tetragonal Mo$_{2}$Ni (space group I4/mcm) by PET-OMat-S (machine-learned potential) -> lowest Γ-point phonon frequency excluding acoustic modes (imaginary reported as negative) 136.4 cm-1